HISS gives Zr3PtNiMnAl3 (P-6, No. 174) (remark: doubtful) a density of states within about 0.2 eV of the Fermi level of 0.443 states/eV per atom. mBEEF gives Ti3Cr3C4 (P3m1) a density of states within about 0.2 eV of the Fermi level of 0.400 states/eV per atom, a spin polarisation near the Fermi level of 38.34 % and a largest spin moment on one atom of 2.298 μB. revTPSS gives TaCrIr6 (P4/mmm) a density of states within about 0.2 eV of the Fermi level of 0.636 states/eV per atom, a spin polarisation near the Fermi level of 36.07 % and a largest spin moment on one atom of 1.964 μB. optB88-vdW gives Re5In (Cmmm, No. 65) a density of states within about 0.2 eV of the Fermi level of 1.030 states/eV per atom. WC predicts that CdSnTe2 (P4/mmm) has a density of states within about 0.2 eV of the Fermi level of 0.240 states/eV per atom and a mean Fermi velocity of 6.448 10⁵ m/s. hybrid DFT (HSE06) predicts that Y4Ag2ZnGa (R-3m, No. 166) (shear strain of +2.25% between the [1-100] and [11-20] directions) has a density of states within about 0.2 eV of the Fermi level of 0.512 states/eV per atom, an energy relative to the unstrained cell of 1.240 meV/atom and a shear stress of 0.769 GPa. DFT (LDA) gives TaN (P-62m, No. 189) a density of states within about 0.2 eV of the Fermi level of 0.103 states/eV per atom. rev-vdW-DF2 gives Ga3TiSn2N2 (P3m1) (on the lattice of Sc3TiSn2N2) a density of states within about 0.2 eV of the Fermi level of 0.347 states/eV per atom. v2-sregTM gives Co2NiAl3 (P3m1, No. 156) a density of states within about 0.2 eV of the Fermi level of 0.779 states/eV per atom, a spin polarisation near the Fermi level of -39.48 % and a largest spin moment on one atom of 1.872 μB. DFT (PBEsol) gives Rb2MoF6 (P-3m1, No. 164) (fixed Cs2MoF6 cell) a density of states within about 0.2 eV of the Fermi level of 0.891 states/eV per atom, a spin polarisation near the Fermi level of 100 % and a largest spin moment on one atom of 1.672 μB. PBEsol+SOC predicts that Hf3Sn (Pm-3m) has a density of states within about 0.2 eV of the Fermi level of 0.988 states/eV per atom. mTASK gives LiMgIr4Sn4 (Pmm2) (+0.75% biaxial strain in the (001) plane) a density of states within about 0.2 eV of the Fermi level of 0.366 states/eV per atom. DFT (r2SCAN) gives CrFe4Rh (F-43m, No. 216) (ε_biax = +1.5% in the (001) plane) a density of states within about 0.2 eV of the Fermi level of 0.954 states/eV per atom, a spin polarisation near the Fermi level of 65.90 % and a largest spin moment on one atom of 3.223 μB. hybrid DFT (HSE06) predicts that Li8Sn (I4/mmm) has a density of states within about 0.2 eV of the Fermi level of 0.292 states/eV per atom. rSCAN predicts that WSnS2Se2 (R3m, No. 160) (at p = 3 GPa) has a density of states within about 0.2 eV of the Fermi level of 0.132 states/eV per atom. DFT (LDA) predicts that La2Co4GeSb3 (P-4m2, No. 115) has a density of states within about 0.2 eV of the Fermi level of 0.740 states/eV per atom, a spin polarisation near the Fermi level of -1.86 % and a largest spin moment on one atom of 0.790 μB. DFT (PBEsol) predicts that Rb2NbBr2I4 (C2/m) (+1.5% uniaxial strain along [100], other dimensions held) has a density of states within about 0.2 eV of the Fermi level of 1.001 states/eV per atom. DFT (PBEsol) predicts that Mn4Pd4Ni (I4/mmm, No. 139) has a density of states within about 0.2 eV of the Fermi level of 0.904 states/eV per atom, a spin polarisation near the Fermi level of 8.92 % and a largest spin moment on one atom of 3.501 μB. hybrid DFT (HSE06) gives Ca2Mo2NO5 (P4/mmm) (on the lattice of Sr2Mo2NO5) a density of states within about 0.2 eV of the Fermi level of 0.192 states/eV per atom. r2SCAN+rVV10 gives Nb3Mo3SnGe (R3, No. 146) a density of states within about 0.2 eV of the Fermi level of 0.377 states/eV per atom. DFT (PBEsol) gives La2PdAs2 (P63/mmc, No. 194) (ε_biax = +3% in the (0001) plane) a density of states within about 0.2 eV of the Fermi level of 0.126 states/eV per atom, an energy relative to the unstrained cell of 22.28 meV/atom and a mean in-plane stress, positive in tension of 4.774 GPa. DFT (r2SCAN) predicts that UHg2 (P6/mmm, No. 191) has a density of states within about 0.2 eV of the Fermi level of 0.646 states/eV per atom, a mean Fermi velocity of 3.479 10⁵ m/s, a spin polarisation near the Fermi level of 45.75 % and a largest spin moment on one atom of 3.046 μB. MS-B86bl predicts that NiAgAl4 (P3m1, No. 156) (remark: doubtful) has a density of states within about 0.2 eV of the Fermi level of 0.317 states/eV per atom. PBEsol+SOC predicts that WIr2Co (Amm2, No. 38) has a density of states within about 0.2 eV of the Fermi level of 0.689 states/eV per atom, a largest spin moment on one atom of 0.636 μB and a largest orbital moment on one atom, in size of 0.036 μB.